{"compound": "gaseous TeBr⁺", "system": "triplet, cation of: tellurium monobromide", "method": "ωB97X-D3(BJ)", "Te–Br distance [angstrom]": 2.349}